formula; space group; functional; remark; result
La2PbTiO6; R-3; rSCAN; doubtful; electron effective mass m* 1.05 m0
Cs1 F6 Na1 Pb1; P312; optB88-vdW; doubtful; hole effective mass (harmonic mean over directions) 6.355 m0